formula & symmetry & theory & result \\
\hline
CoLi7 & I4/mmm, No. 139 & DFT-PBEsol & elastic constant C13 17.79 GPa; elastic constant C33 20.93 GPa; elastic constant C44 14.24 GPa; largest spin moment on one atom 1.443 μB; Poisson's ratio (Hill average) 0.316; longitudinal speed of sound in a polycrystal 4.714 km/s \\
CdMgZn2Te4 & I-4 & DFT-PBEsol & elastic constant C13 36.56 GPa; elastic constant C33 56.90 GPa; elastic constant C44 23.63 GPa; Poisson's ratio (Hill average) 0.326; longitudinal speed of sound in a polycrystal 3.570 km/s; transverse speed of sound in a polycrystal 1.814 km/s \\
RbIrS2 & R-3m, No. 166 & DFT-PBEsol & elastic constant C13 44.03 GPa; elastic constant C33 91.80 GPa; elastic constant C44 38.63 GPa; Poisson's ratio (Hill average) 0.261; longitudinal speed of sound in a polycrystal 4.434 km/s; transverse speed of sound in a polycrystal 2.522 km/s \\
Mg2CdZnO4 & P-42m & PBEsol+U & elastic constant C13 109.0 GPa; elastic constant C33 137.3 GPa; elastic constant C44 56.98 GPa; Poisson's ratio (Hill average) 0.368; longitudinal speed of sound in a polycrystal 5.962 km/s; transverse speed of sound in a polycrystal 2.725 km/s \\
HgBeZnTe3 & P3m1, No. 156 & DFT-PBEsol & elastic constant C13 31.54 GPa; elastic constant C33 98.90 GPa; elastic constant C44 20.62 GPa; Poisson's ratio (Hill average) 0.303; longitudinal speed of sound in a polycrystal 3.471 km/s; transverse speed of sound in a polycrystal 1.844 km/s \\
MgGeN2 & R-3m, No. 166 & PBEsol+D3 & elastic constant C13 47.11 GPa; elastic constant C33 431.1 GPa; elastic constant C44 139.1 GPa; Poisson's ratio (Hill average) 0.174; longitudinal speed of sound in a polycrystal 8.601 km/s; transverse speed of sound in a polycrystal 5.402 km/s \\
Ba2HgCu & R3m, No. 160 & DFT-PBEsol & elastic constant C13 7.92 GPa; elastic constant C33 16.67 GPa; elastic constant C44 4.88 GPa; Poisson's ratio (Hill average) 0.347; longitudinal speed of sound in a polycrystal 2.003 km/s; transverse speed of sound in a polycrystal 0.970 km/s \\
AgO & P4_2/mmc, No. 131 & DFT-PBEsol & elastic constant C13 122.2 GPa; elastic constant C33 224.2 GPa; elastic constant C44 4.77 GPa; Poisson's ratio (Hill average) 0.460 \\
NaAgCaSnS4 & I-4, No. 82 & DFT-PBEsol & elastic constant C13 37.52 GPa; elastic constant C33 38.91 GPa; elastic constant C44 13.21 GPa; Poisson's ratio (Hill average) 0.406; longitudinal speed of sound in a polycrystal 3.961 km/s; transverse speed of sound in a polycrystal 1.574 km/s \\
InGa2PAs2 & I-4m2, No. 119 & DFT-PBEsol & elastic constant C13 50.78 GPa; elastic constant C33 105.5 GPa; elastic constant C44 47.60 GPa; Poisson's ratio (Hill average) 0.266; Vickers hardness (empirical estimate) 5.717 GPa; longitudinal speed of sound in a polycrystal 4.811 km/s \\
PdAgCu & P3m1, No. 156 & DFT-PBEsol & elastic constant C13 109.9 GPa; elastic constant C33 262.5 GPa; elastic constant C44 47.81 GPa; Drude plasma energy (mean over directions) 6.716 eV; Drude plasma energy (in the basal plane) 6.890 eV; Drude plasma energy (along c) 6.353 eV \\
LaCuZn2 & R3m, No. 160 & DFT-PBEsol & elastic constant C13 52.98 GPa; elastic constant C33 85.14 GPa; elastic constant C44 17.73 GPa; Drude plasma energy (mean over directions) 4.514 eV; Drude plasma energy (in the basal plane) 5.058 eV; Drude plasma energy (along c) 3.154 eV \\
ZrHf2S2Se4 & P3m1, No. 156 & rVV10 & elastic constant C13 11.36 GPa; elastic constant C33 43.05 GPa; elastic constant C44 10.61 GPa; Poisson's ratio (Hill average) 0.238 \\
NaInHfF6 & P312, No. 149 & DFT-PBEsol & elastic constant C13 15.50 GPa; elastic constant C33 21.00 GPa; elastic constant C44 8.41 GPa; Poisson's ratio (Hill average) 0.344; longitudinal speed of sound in a polycrystal 2.734 km/s; transverse speed of sound in a polycrystal 1.333 km/s \\
Pd2SSe & P-4m2 & DFT-PBEsol & elastic constant C13 105.3 GPa; elastic constant C33 225.0 GPa; elastic constant C44 9.71 GPa; Poisson's ratio (Hill average) 0.427; longitudinal speed of sound in a polycrystal 4.285 km/s; transverse speed of sound in a polycrystal 1.527 km/s \\
ordered Mg0.25Zn0.75S0.25Te0.75 & R3m, No. 160 & DFT-PBEsol & elastic constant C13 33.23 GPa; elastic constant C33 95.56 GPa; elastic constant C44 18.06 GPa; Poisson's ratio (Hill average) 0.315; longitudinal speed of sound in a polycrystal 3.981 km/s; transverse speed of sound in a polycrystal 2.069 km/s \\
MgY2ZrN4 & I-42m, No. 121 & DFT-HSE06 & elastic constant C13 108.5 GPa; elastic constant C33 147.3 GPa; elastic constant C44 61.70 GPa; Poisson's ratio (Hill average) 0.349; longitudinal speed of sound in a polycrystal 6.255 km/s; transverse speed of sound in a polycrystal 3.008 km/s \\
Hf2PdIn & P4/mmm & DFT-HSE06 & elastic constant C13 103.2 GPa; elastic constant C33 175.8 GPa; elastic constant C44 56.75 GPa; Poisson's ratio (Hill average) 0.356; longitudinal speed of sound in a polycrystal 3.749 km/s; transverse speed of sound in a polycrystal 1.771 km/s \\
YCuZnAl & R3m, No. 160 & DFT-PBEsol & elastic constant C13 60.28 GPa; elastic constant C33 74.56 GPa; elastic constant C44 35.88 GPa; Drude plasma energy (mean over directions) 4.987 eV; Drude plasma energy (in the basal plane) 5.344 eV; Drude plasma energy (along c) 4.180 eV \\
IrRh & R-3m & DFT-PBEsol & elastic constant C13 173.0 GPa; elastic constant C33 672.7 GPa; elastic constant C44 189.2 GPa; Poisson's ratio (Hill average) 0.246; longitudinal speed of sound in a polycrystal 5.939 km/s; transverse speed of sound in a polycrystal 3.447 km/s \\
ordered HfPtGe0.5Sn0.5 & R3m, No. 160 & DFT-PBEsol & elastic constant C13 103.8 GPa; elastic constant C33 267.1 GPa; elastic constant C44 61.10 GPa; Poisson's ratio (Hill average) 0.313; longitudinal speed of sound in a polycrystal 4.368 km/s; transverse speed of sound in a polycrystal 2.279 km/s \\
LiSrBi & P6_3/mmc, No. 194 & SOGGA11 & elastic constant C13 15.65 GPa; elastic constant C33 38.88 GPa; elastic constant C44 24.93 GPa; median energy of the optical transitions 2.883 eV; Poisson's ratio (Hill average) 0.175; longitudinal speed of sound in a polycrystal 3.335 km/s \\
In2Ga5N7 & I-4m2, No. 119 & DFT-PBEsol & elastic constant C13 137.3 GPa; elastic constant C33 241.1 GPa; elastic constant C44 117.5 GPa; Poisson's ratio (Hill average) 0.286; Vickers hardness (empirical estimate) 12.82 GPa; longitudinal speed of sound in a polycrystal 6.636 km/s \\
Pb2MnO2Cl2 & I4/mmm, No. 139 & rVV10 & elastic constant C13 32.11 GPa; elastic constant C33 72.59 GPa; elastic constant C44 16.22 GPa; largest spin moment on one atom 3.989 μB; Poisson's ratio (Hill average) 0.320 \\
ZrIn2Al & I-4m2 & DFT-PBEsol & elastic constant C13 47.39 GPa; elastic constant C33 170.4 GPa; elastic constant C44 62.93 GPa; Poisson's ratio (Hill average) 0.228; longitudinal speed of sound in a polycrystal 5.011 km/s; transverse speed of sound in a polycrystal 2.973 km/s \\
CdPb2Se3 & P-3m1, No. 164 & DFT-HSE06 & elastic constant C13 42.38 GPa; elastic constant C33 82.46 GPa; elastic constant C44 26.08 GPa; Poisson's ratio (Hill average) 0.326; longitudinal speed of sound in a polycrystal 3.316 km/s; transverse speed of sound in a polycrystal 1.685 km/s \\
InAl3As2Sb2 & R3m & DFT (LDA) & elastic constant C13 32.43 GPa; elastic constant C33 118.0 GPa; elastic constant C44 29.30 GPa; Poisson's ratio (Hill average) 0.268; Vickers hardness (empirical estimate) 5.003 GPa; longitudinal speed of sound in a polycrystal 4.774 km/s \\
ZrTaRu2 & P4/mmm & DFT-PBEsol & elastic constant C13 194.6 GPa; elastic constant C33 249.6 GPa; elastic constant C44 71.24 GPa; Drude plasma energy (mean over directions) 5.455 eV; Drude plasma energy (in the basal plane) 5.127 eV; Drude plasma energy (along c) 6.059 eV \\
TeAsI & P3m1, No. 156 & rVV10 & elastic constant C13 16.29 GPa; elastic constant C33 35.74 GPa; elastic constant C44 13.64 GPa; Poisson's ratio (Hill average) 0.264 \\
AgCd2GaTe4 & I-42m, No. 121 & DFT-PBEsol & elastic constant C13 38.37 GPa; elastic constant C33 57.12 GPa; elastic constant C44 21.65 GPa; Poisson's ratio (Hill average) 0.342; longitudinal speed of sound in a polycrystal 3.334 km/s; transverse speed of sound in a polycrystal 1.633 km/s \\
KNaAsH & P3m1 & DFT-PBEsol & elastic constant C13 3.56 GPa; elastic constant C33 30.19 GPa; elastic constant C44 4.17 GPa; Poisson's ratio (Hill average) 0.284; longitudinal speed of sound in a polycrystal 3.502 km/s; transverse speed of sound in a polycrystal 1.923 km/s \\
SnFe3Ge2 & P6/mmm, No. 191 & DFT-PBEsol & elastic constant C13 88.40 GPa; elastic constant C33 262.2 GPa; elastic constant C44 78.64 GPa; largest spin moment on one atom 1.208 μB; Poisson's ratio (Hill average) 0.310; longitudinal speed of sound in a polycrystal 5.604 km/s \\